DFT results

Calculations on C on O's site next to Mg on Zr's site in monoclinic ZrO2 [P21/c] (charge -1, spin 1/2, on the O site with 3 Zr at a mean 2.09 Å, about C1 symmetry, nucleus: Zr with 6 O at 2.10 to 2.29 Å and 1 C at 2.38 Å, 2.38 Å from the atom with the most spin) with r2SCAN on HSE06 geometries (remark: this charge is never the stable one) yield a quadrupole coupling eQVzz/h of ⁹¹Zr of -47.0 MHz and a net spin on the atom (in its Voronoi cell) of 0.088 electrons. With transition-state theory on RPBE-D3(0) on r2SCAN+rVV10 geometries, we obtain for one Se atom on free-standing monolayer h-BN with a Stone-Wales defect (the relaxed defect's two sides differ, and one is called the upper) (remark: not checked against measurements; bonds of the sheet break open; new bonds form within the sheet; a lower site may be missing; the atom heals the defect; the atom probably desorbs more easily than it passes; rough, by a factor of ten or more; no tunnelling) a log10 of the rate of crossing the barrier through the sheet in s⁻¹ (from where it lands from above, 25 °C) of -53.7 and a log10 of the rate of crossing the barrier through the sheet in s⁻¹ (from where it lands from above, 400 °C) of -17.0.